Calculated properties

Compound, Symmetry, Method, Shear modulus [GPa], Young's modulus [GPa], Poisson ratio, Density [g/cm³], Hydrostatic bulk modulus [GPa], Universal anisotropy index
Mg4NiZn3, "P4/mmm, no. 123", DFT (r2SCAN), 33.7, 86.3, 0.28, 4.47, 65.5, 3.8
Ba2CoReO6, Fm-3m, r²SCAN+U, 63.3, 165, 0.30, 7.71, 141, 0.69
CuZn2AlS4, I-42m, DFT (r2SCAN), 36.9, 96.3, 0.31, 3.83, 83.0, 0.86
VP2O6, C2/c, r²SCAN+U, 54.9, 137, 0.24, 3.30, 87.3, 1.1